Computed values

Formula & Case & Theory & Remark & Initial-state part of the Pt 4f7/2 shift (relative to Pt bonded to 8 C in gaseous Pt(MeCp)Me3, after adding the adsorbate-free surface's work function) [eV] \\
\hline
pristine NiAl (110) facet & Pt atom (in a molecule with no bond to the surface; bonded to 8 C) of intact adsorbed Pt(MeCp)Me3, coverage 1.08 per nm² & r2SCAN ΔSCF on r2SCAN+rVV10 geometries & not checked against measurements; less sure for a transition metal in a compound & 0.70 \\